DFT results

Within HSE06 on r2SCAN geometries, Ca on an interstitial site at the Shockley partial with a 90° angle between Burgers vector and dislocation line in Si in #227 (Burgers vector 1/6⟨112⟩, line along ⟨110⟩, glide plane (111), core structure: glide set, with the single-period reconstruction, one defect per 15.4 Å of line) (remark: the same calculation in r2SCAN missed its lab check; the clean core has a lower form, which was corrected for) is found to have a segregation energy to the dislocation for charge state +2, sign chosen so that positive means attraction of 2.04 eV and a segregation energy to the dislocation for charge state +1, sign chosen so that positive means attraction of 2.17 eV. Ni interstitial at the C-core 90° basal Shockley partial dislocation in SiC in #186 (4H polytype, Burgers vector 1/3⟨1-100⟩, line along ⟨11-20⟩, glide plane (0001), core structure: glide set, with the single-period reconstruction, one defect per 12.3 Å of line) was studied in HSE06 on r2SCAN geometries (remark: the same calculation in r2SCAN missed its lab check in Si; the clean core has a lower form, which was corrected for), where its segregation energy to the dislocation for charge state 0, sign chosen so that positive means attraction equals 2.00 eV. Undissociated screw dislocation with interstitial Ni at its core, in GaAs in #216 (Burgers vector 1/2⟨110⟩, line along ⟨110⟩, core structure: glide set, reconstructed with a double period, one defect per 16.0 Å of line) was studied in dielectric-dependent r2SCAN hybrid on r2SCAN geometries (remark: the same calculation in r2SCAN missed its lab check in Si), where its segregation energy to the dislocation for charge state 0, sign chosen so that positive means attraction equals 1.16 eV.